* ScTi2SnN (space group P4/mmm): r2SCAN unscreened plasma energy of free electrons 2.26 eV, sunlight absorbed by an opaque piece 48 %, daylight through a 10 nm film 28 %, mean interband ε2 from 800 to 2500 nm 33
* Al3CuY2 (space group P63/mmc): r2SCAN unscreened plasma energy of free electrons 3.88 eV, least unscreened plasma energy over polarisations 3.80 eV, lowest plasmon 14.48 eV, plasmonic quality −ε1/ε2 at 633 nm 0.01, sunlight absorbed by an opaque piece 42 %, daylight through a 10 nm film 23 %
* Sr2MgIn3Al4 (space group P-4m2): r2SCAN unscreened plasma energy of free electrons 3.82 eV, least unscreened plasma energy over polarisations 1.69 eV, lowest plasmon 11.79 eV, sunlight absorbed by an opaque piece 41 %, daylight through a 10 nm film 15 %, width of hyperbolic range 0.08 eV
* PdAl6 (space group Cmcm): r2SCAN unscreened plasma energy of free electrons 6.63 eV, least unscreened plasma energy over polarisations 5.43 eV, lowest plasmon 16.35 eV, plasmonic quality −ε1/ε2 at 633 nm 1.1, sunlight absorbed by an opaque piece 18 %, daylight through a 10 nm film 12 %
* Ag6Ca5In (space group Immm): r2SCAN unscreened plasma energy of free electrons 4.15 eV, least unscreened plasma energy over polarisations 3.79 eV, lowest plasmon 10.44 eV, plasmonic quality −ε1/ε2 at 633 nm 1.3, sunlight absorbed by an opaque piece 25 %, daylight through a 10 nm film 43 %
* NiTi2Zn (space group P4mm): r2SCAN unscreened plasma energy of free electrons 4.05 eV, least unscreened plasma energy over polarisations 3.12 eV, lowest plasmon 14.85 eV, sunlight absorbed by an opaque piece 43 %, daylight through a 10 nm film 16 %, width of hyperbolic range 0.00 eV
* GaHf4N2P (space group P-6m2): r2SCAN unscreened plasma energy of free electrons 3.41 eV, least unscreened plasma energy over polarisations 2.83 eV, lowest plasmon 17.71 eV, sunlight absorbed by an opaque piece 43 %, daylight through a 10 nm film 23 %, width of hyperbolic range 0.00 eV
* AgNi3Sb8 (space group R-3): r2SCAN unscreened plasma energy of free electrons 3.24 eV, lowest plasmon 16.36 eV, plasmonic quality −ε1/ε2 at 633 nm 0.11, sunlight absorbed by an opaque piece 34 %, daylight through a 10 nm film 12 %, width of hyperbolic range 0.00 eV
* Au4Ba2CaGa3 (space group P-4m2): r2SCAN unscreened plasma energy of free electrons 3.63 eV, least unscreened plasma energy over polarisations 2.74 eV, lowest plasmon 10.56 eV, plasmonic quality −ε1/ε2 at 633 nm 0.41, sunlight absorbed by an opaque piece 38 %, daylight through a 10 nm film 31 %
* Cu4FePd4 (space group I4/mmm): r2SCAN unscreened plasma energy of free electrons 5.75 eV, least unscreened plasma energy over polarisations 5.67 eV, plasmonic quality −ε1/ε2 at 633 nm 0.52, sunlight absorbed by an opaque piece 32 %, daylight through a 10 nm film 21 %, width of hyperbolic range 0.00 eV
* MnSn2Ta6 (space group P-62m): r2SCAN unscreened plasma energy of free electrons 3.09 eV, least unscreened plasma energy over polarisations 2.45 eV, lowest plasmon 19.90 eV, sunlight absorbed by an opaque piece 44 %, daylight through a 10 nm film 20 %, width of hyperbolic range 0.00 eV
* BaPd2Sn2 (space group P21/m): r2SCAN unscreened plasma energy of free electrons 4.10 eV, least unscreened plasma energy over polarisations 3.06 eV, lowest plasmon 11.09 eV, plasmonic quality −ε1/ε2 at 633 nm 0.92, sunlight absorbed by an opaque piece 37 %, daylight through a 10 nm film 43 %
* Ag6In6Y (space group Immm): r2SCAN unscreened plasma energy of free electrons 5.05 eV, least unscreened plasma energy over polarisations 4.89 eV, lowest plasmon 10.63 eV, plasmonic quality −ε1/ε2 at 633 nm 0.41, sunlight absorbed by an opaque piece 31 %, daylight through a 10 nm film 16 %
* C2NOTi4 (space group R-3m): r2SCAN unscreened plasma energy of free electrons 5.40 eV, least unscreened plasma energy over polarisations 4.06 eV, lowest plasmon 12.18 eV, plasmonic quality −ε1/ε2 at 633 nm 0.34, sunlight absorbed by an opaque piece 43 %, daylight through a 10 nm film 60 %
* rocksalt lanthanum monotelluride: r2SCAN+rVV10 unscreened plasma energy of free electrons 5.04 eV, lowest plasmon 10.29 eV, sunlight absorbed by an opaque piece 52 %, daylight through a 10 nm film 72 %, mean interband ε2 from 800 to 2500 nm 2.6
* Ag4AuGa (space group Amm2): r2SCAN unscreened plasma energy of free electrons 6.65 eV, least unscreened plasma energy over polarisations 5.77 eV, plasmonic quality −ε1/ε2 at 633 nm 2.0, sunlight absorbed by an opaque piece 18 %, daylight through a 10 nm film 32 %, width of hyperbolic range 0.00 eV
* Ca2Pd3Ga5 (space group Ibam): r2SCAN unscreened plasma energy of free electrons 3.70 eV, least unscreened plasma energy over polarisations 3.41 eV, lowest plasmon 12.67 eV, plasmonic quality −ε1/ε2 at 633 nm 0.77, sunlight absorbed by an opaque piece 35 %, daylight through a 10 nm film 35 %
* AuCu3Ge (space group Cmcm): r2SCAN unscreened plasma energy of free electrons 6.56 eV, least unscreened plasma energy over polarisations 6.15 eV, lowest plasmon 13.55 eV, plasmonic quality −ε1/ε2 at 633 nm 0.97, sunlight absorbed by an opaque piece 30 %, daylight through a 10 nm film 31 %
* Y2IrPd (space group Fm-3m): r2SCAN unscreened plasma energy of free electrons 5.54 eV, lowest plasmon 10.59 eV, plasmonic quality −ε1/ε2 at 633 nm 0.48, sunlight absorbed by an opaque piece 41 %, daylight through a 10 nm film 38 %, mean interband ε2 from 800 to 2500 nm 24
* Hf2Ni2Be15 (space group R-3m): r2SCAN unscreened plasma energy of free electrons 3.68 eV, least unscreened plasma energy over polarisations 3.44 eV, lowest plasmon 19.58 eV, plasmonic quality −ε1/ε2 at 633 nm 0.43, sunlight absorbed by an opaque piece 37 %, daylight through a 10 nm film 31 %
* Y4GeAs3 (space group Pm-3m): r2SCAN unscreened plasma energy of free electrons 3.30 eV, lowest plasmon 16.06 eV, sunlight absorbed by an opaque piece 61 %, daylight through a 10 nm film 48 %, mean interband ε2 from 800 to 2500 nm 15
* Pt2SiSr (space group P6222): r2SCAN unscreened plasma energy of free electrons 2.89 eV, lowest plasmon 13.34 eV, sunlight absorbed by an opaque piece 49 %, daylight through a 10 nm film 35 %, width of hyperbolic range 0.00 eV, mean interband ε2 from 800 to 2500 nm 25
* AgAu2CuMg2Zr2 (space group P-4m2): r2SCAN unscreened plasma energy of free electrons 3.98 eV, least unscreened plasma energy over polarisations 3.90 eV, lowest plasmon 12.77 eV, plasmonic quality −ε1/ε2 at 633 nm 0.01, sunlight absorbed by an opaque piece 44 %, daylight through a 10 nm film 33 %
* Ni2Cu3 (space group R-3m): r2SCAN unscreened plasma energy of free electrons 6.23 eV, least unscreened plasma energy over polarisations 5.77 eV, lowest plasmon 10.73 eV, plasmonic quality −ε1/ε2 at 633 nm 0.66, sunlight absorbed by an opaque piece 30 %, daylight through a 10 nm film 27 %
* TiCoCu (space group Cmcm): r2SCAN unscreened plasma energy of free electrons 3.72 eV, least unscreened plasma energy over polarisations 3.16 eV, lowest plasmon 15.10 eV, plasmonic quality −ε1/ε2 at 633 nm 0.01, sunlight absorbed by an opaque piece 37 %, daylight through a 10 nm film 16 %
* Ca3Pd2Sn4 (space group C2/m): r2SCAN unscreened plasma energy of free electrons 3.22 eV, least unscreened plasma energy over polarisations 2.26 eV, lowest plasmon 12.25 eV, sunlight absorbed by an opaque piece 46 %, daylight through a 10 nm film 30 %, width of hyperbolic range 0.00 eV
* AsLaORh (space group P4/nmm): r2SCAN unscreened plasma energy of free electrons 3.23 eV, least unscreened plasma energy over polarisations 0.28 eV, lowest plasmon 14.45 eV, sunlight absorbed by an opaque piece 62 %, daylight through a 10 nm film 37 %, width of hyperbolic range 0.42 eV
* Ag3HfSc4 (space group P4/mmm): r2SCAN unscreened plasma energy of free electrons 3.77 eV, least unscreened plasma energy over polarisations 2.35 eV, lowest plasmon 11.82 eV, plasmonic quality −ε1/ε2 at 633 nm 0.44, sunlight absorbed by an opaque piece 41 %, daylight through a 10 nm film 43 %
* NdNi2Sb2 (space group I4/mmm): r2SCAN unscreened plasma energy of free electrons 4.37 eV, least unscreened plasma energy over polarisations 4.16 eV, lowest plasmon 15.45 eV, plasmonic quality −ε1/ε2 at 633 nm 0.02, sunlight absorbed by an opaque piece 46 %, daylight through a 10 nm film 31 %
* Ta3V8Sn (space group P3m1): r2SCAN unscreened plasma energy of free electrons 2.47 eV, least unscreened plasma energy over polarisations 1.51 eV, lowest plasmon 19.84 eV, sunlight absorbed by an opaque piece 38 %, daylight through a 10 nm film 16 %, width of hyperbolic range 0.00 eV
* NiSr (space group Cmcm): r2SCAN unscreened plasma energy of free electrons 3.01 eV, least unscreened plasma energy over polarisations 2.44 eV, lowest plasmon 6.28 eV, sunlight absorbed by an opaque piece 50 %, daylight through a 10 nm film 32 %, width of hyperbolic range 0.00 eV
* AuCuInPt (space group I-4m2): r2SCAN unscreened plasma energy of free electrons 7.26 eV, least unscreened plasma energy over polarisations 6.43 eV, plasmonic quality −ε1/ε2 at 633 nm 0.49, sunlight absorbed by an opaque piece 32 %, daylight through a 10 nm film 35 %, width of hyperbolic range 0.00 eV